Crystal & Symmetry & System & Functional & Result \\
\hline
molybdenum digermanide & P6$_{2}$22 & (0001)-oriented surface, slab: large & r2SCAN meta-GGA & adsorption energy of OH by r2SCAN -0.70 eV; adsorption energy of SH by r2SCAN -1.19 eV; adsorption energy of OH less that of SH by r2SCAN 0.49 eV \\
Cs$_{2}$Pd$_{9}$Pt$_{4}$Rh$_{2}$Te$_{30}$ & P$\bar{3}$1m & (0001)-oriented surface, slab: large & r2SCAN meta-GGA & adsorption energy of OH by r2SCAN 0.55 eV; adsorption energy of OOH by r2SCAN 3.54 eV; adsorption energy of OH less that of OOH by r2SCAN -2.99 eV \\